Calculated properties

With r²SCAN on r²SCAN+rVV10 geometries, we obtain for an O atom (bonded to O and 3 Ti of the surface) of adsorbed atomic O on hydroxylated anatase TiO2(001) surface (4.7 terminal OH/nm²) (adsorbate coverage of 0.78 per nm²) (remark: the real surface's full reconstruction is left out; a bond of the surface opens; less sure, as electrons probably drifted into a level that the hole pulls down) a final-state Bader charge of O, including the core-hole charge of -0.41 e and an extra electrons in the adsorbate's Bader volumes with the core hole relative to the ground state (overestimate of charge transfer) of 0.75.
Calculations on a surface O atom (bonded to H and 3 In; 0.8 Å below the adsorbate-free surface's top heavy atom) beside reacted acetic acid (split into C2H3O2 (on In) and H (on O)) on hydroxylated bixbyite In2O3(111) substrate with 3.4 × 10¹⁴ bridging OH groups/cm² (adsorbate coverage of 0.56 per nm²) with r²SCAN on r²SCAN+rVV10 geometries (remark: other products may be lower) yield a net Bader charge of the oxygen atom in the ground state of -1.31 e and a final-state Bader charge of O, including the core-hole charge of -0.86 e.
With r2SCAN, we obtain for N on O's site next to a vacancy of La in rhombohedral LaAlO3 (space group R-3c) (charge +2) a net atomic charge from Bader analysis for one O atom 1.9 Å from the center of the defect of -0.86 e, a net atomic charge from Bader analysis for one O atom 2.3 Å from the center of the defect of -0.84 e, an average Bader charge of 2 O atoms 2.5 Å from the defect center of -1.56 e, a net atomic charge from Bader analysis for one O atom 2.8 Å from the center of the defect of -1.56 e, a net atomic charge from Bader analysis for one Al atom 2.8 Å from the center of the defect of 2.48 e and a net atomic charge from Bader analysis for one Al atom 3.0 Å from the center of the defect of 2.48 e.
With r²SCAN on r²SCAN+rVV10 geometries, we obtain for an O atom (bonded to C, and to 3 La of the surface) of intact adsorbed Mo(CO)6 on unfunctionalized (0001) face of hexagonal La2O3 (adsorbate coverage of 0.83 per nm²) (remark: a bond of the surface opens) a net Bader charge of the oxygen atom in the ground state of -1.33 e.